In experiments on PbOHI (Pnma), the density is 6.827 g/cm³ (iodolaurionite, single crystal, 288 K, specific gravity). With DFT-r2SCAN, we obtain for PbOHI (space group Pnma) an E above hull of 0.0 meV/atom, a cohesive energy per atom of 3.36 eV per atom, a density of 6.59 g/cc and a formation energy with SOC of -0.971 eV per atom. Calculations on K6OCl4 (space group R-3c) with r2SCAN+rVV10 yield a mean Bader atomic volume of potassium of 21.3 Å³, a mean Bader atomic volume of oxygen of 18.6 Å³ and a mean Bader atomic volume of chlorine of 38.8 Å³. Calculations on Cu3TeS3Cl (space group R3m) with DFT-r2SCAN yield a Vzz(S) of 16.7 ×10²¹ V/m², an asymmetry parameter of the electric field gradient at S of 0.33, a S quadrupolar coupling magnitude of 28.1 MHz, a S NQR frequency ν_NQR (highest line) of 14.3 MHz, a Vzz(Cl) of -7.94 ×10²¹ V/m² and an asymmetry parameter of the electric field gradient at Cl of 0.00. Calculations on YPTeS3 (space group P-1) with r2SCAN+rVV10 yield a hole density-of-states effective mass of 3.7 m0, an effective valence band density of states (300 K) of 1.8e+20 cm⁻³ and a valence-band separation Ev1 − Ev2 of 0.69 eV.